First-principles data

## CdZnTe2 (P-4m2)
PET-OMat-S+D3(BJ) (machine-learned potential) results
enthalpy of mixing ΔH_mix from the F-43m end members CdTe and ZnTe: 8.804 meV atom⁻¹